DFT results

r2SCAN+rVV10 run on K2Ce2S5 [Cmce] finished: shear modulus = 23 GPa, Young's modulus = 58 GPa
r²SCAN run on SrRh6Si4 [P-6m2, hexagonal] finished: shear modulus = 93 GPa, Young's modulus = 241 GPa
r2SCAN+rVV10 run on MgAu2 [Cmcm] finished: shear modulus = 34 GPa, Young's modulus = 93 GPa
r2SCAN+D4 run on Sb4Se2S [R-3m, rhombohedral] finished: shear modulus = 19 GPa, Young's modulus = 48 GPa
r²SCAN run on half-Heusler TaFeSb finished: shear modulus = 99 GPa, Young's modulus = 253 GPa
r²SCAN run on Bi6FeNb3O18 [P1, triclinic] finished: shear modulus = 48 GPa, Young's modulus = 117 GPa
r²SCAN run on Ba4HfO6 [R-3c, rhombohedral] finished: shear modulus = 40 GPa, Young's modulus = 102 GPa
r2SCAN+rVV10 run on SrMo2O4(AsO4)2 [P21/c] finished: shear modulus = 34 GPa, Young's modulus = 87 GPa
r²SCAN run on W2GaC [P6_3/mmc, hexagonal] finished: shear modulus = 99 GPa, Young's modulus = 259 GPa
r²SCAN run on SrGaP [Pnma, orthorhombic] finished: shear modulus = 34 GPa, Young's modulus = 83 GPa
r²SCAN run on Ti3TaCo8 [R3m] finished: shear modulus = 80 GPa, Young's modulus = 212 GPa
r²SCAN run on CuAlTe2 [I-42d] finished: shear modulus = 27 GPa, Young's modulus = 70 GPa